Computed values

Calculations on Ga5P4Sb [R3m] with rMS-RPBEl (remark: doubtful: it includes the strain energy of another functional's geometry) yield a formation energy of -0.29 eV per atom. Calculations on AgCu2In5 [Cm] (-0.8% (001) biaxial strain) with HSE12 yield a volume of 20.6 Å³ per atom. Calculations on HfMn2As2 [I4/mmm] (-0.5% biaxial strain in the (110) plane) with PBEsol+DMFT yield a largest lasting moment of a d shell in the paramagnet of 0.418 μB, a largest instantaneous moment of a d shell of 1.929 μB and a mass enhancement of the quasiparticles of 1.453. With HSE06, we obtain for Mg2La3AlO8 [Amm2] a computed smallest direct gap of 3.779 eV. Calculations on W4MoN5 [P-6m2] with PET-OMat-S (machine-learned potential) yield a shear modulus (Hill average) of 133.8 GPa, a Young's modulus (Hill average) of 356.9 GPa, an elastic constant C11 of 601.9 GPa, an elastic constant C12 of 217.9 GPa, an elastic constant C13 of 258.3 GPa and an elastic constant C33 of 557.0 GPa. Calculations on Mg2ZnAl [P1] with r2SCAN-L yield a density of states within about 0.4 eV of the Fermi level of 0.333 states/eV per atom. With r2SCAN, we obtain for MnPb4 [Fmmm] (-2% (001) biaxial strain) (remark: not the ground state) a largest spin moment on one atom of 3.923 μB, an energy relative to the unstrained cell of 7.508 meV/atom and a mean in-plane stress, positive in tension of -1.745 GPa. Calculations on C26H26F2N2S3 [P-1] with rVV10 yield a formation energy of -0.14 eV per atom.